DFT results

Antimony-site bismuth (Bi_{Sb}) in trigonal MnSb2O6 in P-31m (8.33% Bi) was studied in r²SCAN, where its total spin magnetic moment of the cell equals 30 Bohr magnetons and its maximum site-projected spin moment equals 4.460 Bohr magnetons.

A (110)-oriented surface of tetragonal vanadium phosphide V3P in I-4 (13.1 Å film) was studied in HSE12s, where its E_vac − EF equals 3.82 eV.

Within r2SCAN+SOC, the (10-10) surface of Y3PTe2 in P-3m1 (7.1 Å film) is found to have a N(E) within ~0.2 eV of EF of 0.669 states/eV per atom.

Within r²SCAN, indium-site gallium (Ga_{In}) in double perovskite Ca2OsInO6 (1 in 4) (remark: not the ground state) is found to have a substitution energy E_sub of -0.34 eV.

Aluminum-site silicon (Si_{Al}) (site 3 of 7) in trigonal intermetallic CuAl3 in P-3m1 (8.33% Si) was studied in BEEF-vdW, where its N(E) within ~0.4 eV of EF equals 0.375 states/eV per atom.

Within r²SCAN, orthorhombic Ag3SiTe4 in Pmn2_1 is found to have a N(E) within ~0.4 eV of EF of 0.479 states/eV per atom.

orthorhombic Hf2ZrCN2 in Immm was studied in GGA-PBEsol (remark: without LO-TO splitting), where its highest-frequency Γ mode without LO–TO splitting equals 609 cm^-1.

Oxygen-site phosphorus (P_{O}) in pyrite IrO2 (1 in 16) was studied in r²SCAN, where its cell parameter a equals 4.947 Å, its average distance from the dopant site to its 3 nearest neighbors equals 2.045 Å and its volumetric strain based on volume per atom equals 3.922 %.

Within r2SCAN+D3(BJ), tungsten-site molybdenum (Mo_{W}) (next to 6 S) in orthorhombic NbW3S6Se2 in Imm2 (1 in 6) is found to have a N(E) within ~0.4 eV of EF of 0.257 states/eV per atom.

D019 Ti3Al was studied in r²SCAN, where its ΔHf equals -0.31 eV per atom. Experimentally, Ti3Al (P63/mmc) has a formation enthalpy of -23.5 kcal/mol (298 K).

Silicon-site platinum (Pt_{Si}) (12-fold site) in C49 TiSi2 (1 in 20) was studied in r²SCAN, where its cell parameter a equals 3.558 Å, its unit-cell parameter b equals 13.50 Å, its cell length c equals 3.592 Å, its average distance from the dopant site to its 12 nearest neighbors equals 2.795 Å and its volumetric strain based on volume per atom equals 1.347 %.

Gold substituting for tellurium in hexagonal gallium telluride in P6₃/mmc, no. 194 (1 out of 16) was studied in r2SCAN+D3(BJ), where its cell parameter a equals 4.054 Å, its cell length c equals 16.83 Å, its average distance from the dopant site to its 3 nearest neighbors equals 2.523 Å and its volumetric strain based on volume per atom equals -1.733 %.